* a rearranged form of bare β-Si3N4(0001), after adsorbing 12.0 Cl per nm², 1.50 nm² cell: r2SCAN+rVV10 (remark: a rebuilt layer, which a real surface needn't reach; from a provisional projection) ⟨ICOHP⟩ of intact Si–N back bonds before modification (lifted surface Si bearing 2 added Cl) -6.85 eV, ⟨ICOHP⟩ of intact Si–N back bonds after modification (lifted surface Si carrying 2 added Cl) -7.31 eV